{"compound": "TiAl3", "space_group": "I4/mmm", "system": "F trapped at a vacancy of Ti, F next to 3 Al", "method": "r2SCAN", "minimum F-Al distance [Å]": 1.90, "F offset from the closest perfect-lattice Ti position (a vacancy) [Å]": 1.39}
{"compound": "amorphous InGaZnO4", "system": "O atom (bonded to 4 Zn; 3.41 Å from the defect) at an O vacancy (charge 0; the missing O was bonded to 2 Ga and 1 Zn; nearest metals In at 2.1 Å, Zn at 2.1 Å, Ga at 2.2 Å, Ga at 2.9 Å and In at 3.2 Å)", "method": "LAK on r²SCAN geometries", "remark": "such values missed their lab check; a learned potential made the glass", "¹⁷O C_Q [MHz]": 1.78}
{"compound": "a-In–Ga–Zn–O with cation ratio In:Ga:Zn = 3:1:1", "system": "O atom (neighbours Zn at 1.98 Å (which has 5 O), Zn at 2.12 Å (4 O), In at 2.14 Å (6 O), In at 2.23 Å (5 O); 3.48 Å from the defect) at an O vacancy holding one H (charge +1; as H on metal; the missing O was bonded to 2 In and 1 Zn; nearest metals In at 1.8 Å, Zn at 1.9 Å, In at 2.1 Å, In at 3.3 Å and Zn at 3.4 Å)", "method": "HSE06 on r²SCAN geometries", "remark": "such values missed their lab check; a learned potential made the glass; includes a lasting rearrangement of the glass", "¹⁷O C_Q [MHz]": 2.45, "asymmetry parameter η of the electric field gradient tensor": 0.73}
{"compound": "neopentane adsorbed on hydroxylated α-Al2O3(0001), with 15.3 bridging OH per nm²", "system": "coverage 0.73 per nm², intact", "method": "RPBE-D3//r²SCAN+rVV10", "remark": "not checked against measurements", "E_slab+ads − E_slab − E_ads,free [eV]": -0.43}
{"compound": "interstitial H2 molecule in a-InGaZnO of composition In:Ga:Zn = 1:1:4", "method": "r2SCAN", "remark": "a learned potential made the glass; not checked against measurements", "standard deviation σ over sites neighbouring voids of the smallest single-jump energy barrier for H2 to form a metal–hydrogen bond and an OH group in the 0 charge state [eV]": 0.16, "spread (1σ) over sites adjacent to voids in the lowest barrier for an elementary H2 diffusion step at charge 0 [eV]": 0.23}
{"compound": "CsAuCl3", "space_group": "Pm-3m", "system": "r2SCAN structure", "method": "HSE06 + Boltzmann transport with a constant mean free path", "remark": "not checked against measurements; without dispersion, so weakly bound layers or chains may lie too far apart", "transverse ordinary magnetoresistance Δρ/ρ0 (three-axis mean, B × mean free path = 100 T·nm) [%]": 0.47, "transverse ordinary magnetoresistance Δρ/ρ0 (three-axis mean, B × mean free path = 1000 T·nm) [%]": 21, "three-axis-averaged longitudinal orbital magnetoresistance at Bλ = 100 T·nm [%]": 0.17, "three-axis-averaged longitudinal orbital magnetoresistance at Bλ = 1000 T·nm [%]": 3.0}
{"compound": "VSi2", "space_group": "P6222, hexagonal", "system": "missing silicon atom", "method": "r²SCAN + defect scattering theory", "remark": "not checked against measurements; only the initial slope, as a whole at.% may add far less", "average residual resistivity per at.% over crystal directions, dilute limit [μΩ cm per at.%]": 50.3, "dρ_0,a/dc (c → 0) [μΩ cm per at.%]": 60.5, "specific residual resistivity along the c axis (dilute limit) [μΩ cm per at.%]": 30.0}
{"compound": "CHNH2* dissociation to CHNH* + H* at the (321) surface of molybdenum", "method": "rev-vdW-DF2", "stretched N-H bond length in the TS geometry (bond breaking) [Å]": 1.31, "modulus of the imaginary harmonic frequency of the transition structure on a rigid slab [cm⁻¹]": 1209, "net Bader charge of the adsorbate at the transition state [e]": -0.86, "ΔE_ZPE‡ for the forward reaction [eV]": -0.19}